r2SCAN predicts that ordered In$_{0.5}$Al$_{0.5}$P$_{0.5}$Sb$_{0.5}$ (R3m) has a lattice thermal conductivity (κ$_{xx}$ + κ$_{yy}$ + κ$_{zz}$)/3 at 300 K of 15.32 W/m-K, a lattice thermal conductivity κ$_⊥$ (normal to c) at 300 K of 16.70 W/m-K, a lattice contribution to the c-axis thermal conductivity at 300 K of 12.57 W/m-K and a Tr(κ$_L$)/3 at 300 K with zero isotopic mass variance of 15.41 W/m-K.

PET-OMat-S (machine-learned potential) gives B3P2Sb (Imm2) (at 2 GPa) a lattice thermal conductivity (κ$_{xx}$ + κ$_{yy}$ + κ$_{zz}$)/3 at 300 K of 141.3 W/m-K and a Tr(κ$_L$)/3 at 300 K with zero isotopic mass variance of 156.2 W/m-K.

PET-MAD-S 1.6 (machine-learned potential) predicts that B$_2$PAs (P-4m2) ([100], [001] shear strain component = +4.5%) has a lattice thermal conductivity (κ$_{xx}$ + κ$_{yy}$ + κ$_{zz}$)/3 at 300 K of 342.3 W/m-K, a lattice thermal conductivity κ$_⊥$ (normal to c) at 300 K of 367.9 W/m-K, a lattice contribution to the c-axis thermal conductivity at 300 K of 291.3 W/m-K and a Tr(κ$_L$)/3 at 300 K with zero isotopic mass variance of 360.7 W/m-K.

PET-OMat-S (machine-learned potential) predicts that NiScAs (F-43m) (-1.5% isotropic strain within the (001) plane) has a lattice thermal conductivity (κ$_{xx}$ + κ$_{yy}$ + κ$_{zz}$)/3 at 300 K of 15.15 W/m-K, a lattice thermal conductivity κ$_⊥$ (normal to c) at 300 K of 15.52 W/m-K, a lattice contribution to the c-axis thermal conductivity at 300 K of 14.41 W/m-K and a Tr(κ$_L$)/3 at 300 K with zero isotopic mass variance of 15.62 W/m-K.